Computed values

Formula, Functional, Work of separation [J/m²], Shortest distance across [Å], Contact potential [eV]
P63/mmc AuSn(10-11) on P4/mmm BaNb4O6(001), r²SCAN+rVV10, 1.05, 2.41, 3.46